Computed values

| Crystal | Method | Distance to the nearest Co atom (at the easiest hop's saddle) [Å] | Height above the clean surface's outermost atom (at the easiest hop's saddle) [Å] | Bader charge (at the easiest hop's saddle) [e] | Magnitude of its Hirshfeld spin moment (at the easiest hop's saddle) [μB] |
|---|---|---|---|---|---|
| lone cobalt adatom on Co(0001) | RPBE | 2.23 | 1.75 | 0.06 | 2.19 |